HSE06 on r²SCAN geometries predicts that an O atom (bonded to 2 Ga and 1 Zn; 3.71 Å from the defect) at interstitial H (charge -1; as H on metal; nearest metals Zn at 1.6 Å, Zn at 1.8 Å, Ga at 2.8 Å, Ga at 3.0 Å and In at 3.1 Å) in amorphous InGaZnO4 cooled from the melt at 3 K/ps (remark: such values missed their lab check; a learned potential made the glass; usually not the lowest form at this charge) has a ¹⁷O quadrupole coupling constant (C_Q) of 4.93 MHz.